DFT results

DFT-PBE run on ThCr2Si2-type SrCo2P2, (101) surface plane, 10.6 Å slab finished: net magnetic moment μ = 0.0 Bohr magnetons per atom
PBE+rVV10L run on As1 Fe2 I1 (#99) finished: net magnetic moment μ = 1.2 Bohr magnetons per atom